DFT results

Compound  Space group  System  Functional  Remark  Result
Al2Zn2O5  Ima2  -  r2SCAN+D3(BJ)  without LO-TO splitting  highest zone-center phonon 832 cm⁻¹
NiCu3  I4/mmm  -  revTPSS  -  volume 11.0 Å³ per atom
NaO2Cl  C2/c  uniaxially strained by -0.5% along [001]  r2SCAN+D3(BJ)  -  energy relative to the unstrained cell 0.066 meV/atom; uniaxial stress, positive in tension -0.284 GPa
InPtTiLi  F-43m  -  HSEsol  -  computed band gap 1.37 eV